Formula & Symmetry & Method & Shear modulus [GPa] & E [GPa] \\
\hline
rhombohedral manganese copper phosphide MnCuP & R-3m, #166 & r2SCAN & 43 & 112 \\